Calculated properties

formula & space group & system & theory & mean nearest-neighbour distance [Å] & z_max − z_min of the slab's atomic positions [Å] & shortest nearest-neighbor distance [Å] \\
\hline
(100)-oriented CoFe₃ surface & Pmma, orthorhombic & film thickness 7.9 Å & DFT-PBEsol & 2.392 & 5.950 & 2.345 \\